Simulation summary

[DFT-r2SCAN] ScCo₄Al (No. 216), substitutional gallium on the cobalt site, 1 in 16: density of states within about 0.4 eV of the Fermi level = 0.799 states/eV per atom, spin polarisation near the Fermi level = -41.07 %, largest spin moment on one atom = 1.795 μB
[DFT-PBEsol] Fe6Al2B (P-62m): density of states within about 0.4 eV of the Fermi level = 0.727 states/eV per atom, spin polarisation near the Fermi level = -28.70 %, largest spin moment on one atom = 2.218 μB
[DFT-r2SCAN] Nb₃Si₂ (No. 127), substitutional iridium on the niobium site (6-fold site), 16.7% Ir (remark: doubtful: the average over energy may be far from the value at the Fermi level itself, and can even change the other way): density of states within about 0.4 eV of the Fermi level = 0.583 states/eV per atom
[DFT-PBEsol] AgCu₁₅Al₄ (No. 123), substitutional germanium on the aluminum site (site 2 of 2), 25% Ge: density of states within about 0.4 eV of the Fermi level = 0.298 states/eV per atom
[v2-sregTM] LaLu₂NiAl₃Ge₂ (No. 38): density of states within about 0.4 eV of the Fermi level = 0.441 states/eV per atom
[DFT-HSE06] ZrS (No. 129): density of states within about 0.4 eV of the Fermi level = 0.501 states/eV per atom
[DFT-PBEsol] HfZr12Al3 (P4/mmm), neutral Zr vacancy (site 5 of 5), 32-atom cell: density of states within about 0.4 eV of the Fermi level = 1.075 states/eV per atom
[TM] Ge₃SiC (No. 8): density of states within about 0.4 eV of the Fermi level = 0.063 states/eV per atom
[MS-PBEl] HfZrW₂C₄ (No. 12), neutral zirconium-on-tungsten antisite, 32-atom cell: density of states within about 0.4 eV of the Fermi level = 0.287 states/eV per atom
[DFT-PBEsol] W₂Mo₂Ru₁₀AgIr (No. 44): density of states within about 0.4 eV of the Fermi level = 0.750 states/eV per atom, shear modulus (Hill average) = 179.9 GPa, Young's modulus (Hill average) = 454.6 GPa, highest zone-centre vibration of the computed cell = 255.9 cm⁻¹, energy of mixing from WMoRu5Ag and WMoRu5Ir in the Amm2 structure = -10.64 meV/atom, Poisson's ratio (Hill average) = 0.263
[DFT (LDA)] SrIn₅ (No. 216), neutral interstitial indium, 24-atom cell: density of states within about 0.4 eV of the Fermi level = 0.484 states/eV per atom
[DFT-PBEsol] PdAu₆Cu (No. 123), neutral oxygen in an interstitial position, 32-atom cell: density of states within about 0.4 eV of the Fermi level = 0.328 states/eV per atom
[HISS] Ca₃Cu₂ (No. 127), substitutional sodium on the calcium site (6-fold site), 1 in 18: density of states within about 0.4 eV of the Fermi level = 0.526 states/eV per atom
[r²SCAN+SOC] Pd₆ZnBi (No. 123), substitutional magnesium on the bismuth site, 1 in 4: density of states within about 0.4 eV of the Fermi level = 0.720 states/eV per atom
[DFT (LDA)] Ca₂Cu₄ZnGe₃ (No. 115): density of states within about 0.4 eV of the Fermi level = 0.406 states/eV per atom
[DFT-PBEsol] Ti₁₂In₃Sn (No. 47): density of states within about 0.4 eV of the Fermi level = 1.427 states/eV per atom
[DFT-PBEsol] Pt₅B₂ (No. 2), neutral interstitial platinum, 28-atom cell: density of states within about 0.4 eV of the Fermi level = 0.463 states/eV per atom
[SCAN] V2Al (I4/mmm), neutral B interstitial, 27-atom cell: density of states within about 0.4 eV of the Fermi level = 0.812 states/eV per atom
[DFT-r2SCAN] Zr₅AlSn₂ (No. 15), neutral zirconium-on-aluminum antisite, 32-atom cell: density of states within about 0.4 eV of the Fermi level = 0.942 states/eV per atom
[DFT-PBEsol] delta-WN (P-6m2): density of states within about 0.4 eV of the Fermi level = 0.505 states/eV per atom
[WC] HfNiCuIn (No. 164): density of states within about 0.4 eV of the Fermi level = 0.533 states/eV per atom
[DFT-r2SCAN] Pd₁₂Ag₃Cu (No. 123), neutral silver vacancy defect (site 1 of 2), 32-atom cell: density of states within about 0.4 eV of the Fermi level = 0.939 states/eV per atom
[DFT-HSE06] L12 TiRh₃, substitutional silver on the rhodium site, 1 in 24: density of states within about 0.4 eV of the Fermi level = 0.541 states/eV per atom
[DFT-HSE06] WV₃SeTe₇ (No. 160), neutral vanadium vacancy defect (site 2 of 3), 36-atom cell (remark: doubtful: the cells may be in different spin or electronic states, so their differences needn't come from the stated change): density of states within about 0.4 eV of the Fermi level = 0.185 states/eV per atom, spin polarisation near the Fermi level = 4.35 %, net spin moment of the cell = 8.04 μB, largest spin moment on one atom = 1.518 μB
[TM] Ca₃Zn (No. 63): density of states within about 0.4 eV of the Fermi level = 1.058 states/eV per atom
[DFT-r2SCAN] VRh3Ga2 (P4/mmm), Zn substituting for Ga, 1 in 8: density of states within about 0.4 eV of the Fermi level = 0.559 states/eV per atom
[HSE12s] La₆As₃TeSe₂ (No. 2): density of states within about 0.4 eV of the Fermi level = 0.331 states/eV per atom
[DFT-PBEsol] A15 Mo3Ge (Pm-3n), W substituting for Mo, 8.33% W: density of states within about 0.4 eV of the Fermi level = 0.488 states/eV per atom
[DFT-HSE06] WRh3 (P63/mmc), Sr substituting for W, 1 in 6: density of states within about 0.4 eV of the Fermi level = 0.536 states/eV per atom
[DFT-r2SCAN] WV₃Se₈, nanosheet: density of states within about 0.4 eV of the Fermi level = 0.313 states/eV per atom, spin polarisation near the Fermi level = 11.99 %, largest spin moment on one atom = 1.103 μB
[optB86b-vdW] ScHf4N5 (C2/m), P substituting for N (site 1 of 3), 1 in 15: density of states within about 0.4 eV of the Fermi level = 0.284 states/eV per atom
[DFT-HSE06] CaMg₄Rh (No. 51): density of states within about 0.4 eV of the Fermi level = 0.440 states/eV per atom